Within ωB97M-V/SMD//B3LYP-D4 with no outer waters, Cu(H₂P₂O₇)(H₂O)₂⁻ (aq) (distorted T-shaped, singlet, ligand bound by 1 phosphoryl O, protonated at phosphoryl O ×2; ligand, in any protonation state: pyrophosphate) is found to have a Wiberg bond order from Cu to the ligand's phosphoryl O of 0.22, a lowest Wiberg bond order from Cu to water of 0.07 and a highest Wiberg bond order from Cu to water of 0.17.